Calculated properties

formula & symmetry & case & functional & remark & result & experiment \\
\hline
ZrSe3 & P21/m & - & HSE06+D3(BJ) & - & calculated widest gap near the Fermi level 1.051 eV; calculated gap between filled and empty levels 1.051 eV & optical gap 1.25 eV (ZrSe3 type) \\
Cu2Se4SiZn & Pmn21 & Sb dopant on a Cu site, 1 out of 8 & DD-r2SCANH & - & calculated widest gap near the Fermi level 1.191 eV; calculated gap between filled and empty levels 1.191 eV & undoped Cu2Se4SiZn (wurtz-stannite, Pmn21): band gap 2.2 eV (indirect, E parallel to c, extrapolated to 0 K) \\
ordered PtS0.75Se1.25 & - & N dopant on a Se site (site 4 of 5) in a sheet, 20% N doping & GAM & - & calculated widest gap near the Fermi level 0.588 eV; calculated gap between filled and empty levels 0.000 eV & - \\
Bi2GeTe4 & R-3m & Pd dopant on a Ge site, 1 out of 4 & DD-RSH-CAM & doubtful & calculated widest gap near the Fermi level 0.273 eV & undoped Bi2GeTe4 (R-3m): optical gap 0.23 eV (298 K) \\
CoO14S2Te2Y2 & P-1 & Hf dopant on an Y site, 1 out of 4 & HSE12s & doubtful & calculated widest gap near the Fermi level 2.481 eV & - \\
ordered Hf0.5Zr0.5SnSe4 & P3m1 & - & HSE06+D3(BJ) & - & calculated widest gap near the Fermi level 1.109 eV; calculated gap between filled and empty levels 1.109 eV & - \\
yttrium gallium fluoride YGaF6 & Fm-3m & Lu dopant on an Y site, 1 out of 8 & r2SCAN+D3(BJ)-ATM & - & calculated widest gap near the Fermi level 7.055 eV; calculated gap between filled and empty levels 7.055 eV & - \\
orthorhombic perovskite F3KMn & Pnma & Ni dopant on a Mn site, 1 out of 8 & LC-ωPBE & not the ground state & calculated widest gap near the Fermi level 9.201 eV; calculated gap between filled and empty levels 9.201 eV; net spin moment of the cell 37 μB; largest spin moment on one atom 4.457 μB & - \\
Bi5SbTe9 & P3m1 & Zr substituting for Bi (site 4 of 5), 1 in 15 & HSE06+D3(BJ) & - & calculated widest gap near the Fermi level 0.738 eV; calculated gap between filled and empty levels 0.000 eV; net spin moment of the cell 1 μB; largest spin moment on one atom 0.218 μB & - \\
ilmenite-type GeO3Zn & R-3 & Se dopant on a Zn site, 1 out of 8 & HISS & doubtful & calculated widest gap near the Fermi level 3.357 eV & - \\
lanthanum yttrium oxide La3YO6 & R-3 & N dopant on an O site (site 1 of 2), 1 out of 24 & r²SCAN & doubtful & calculated widest gap near the Fermi level 2.368 eV & - \\
lutetium oxide LuO2 & C2/m & P dopant on an O site (next to 1 O), 1 out of 16 & HSEsol & - & calculated widest gap near the Fermi level 2.040 eV; calculated gap between filled and empty levels 1.263 eV; net spin moment of the cell 1 μB; largest spin moment on one atom 0.154 μB & - \\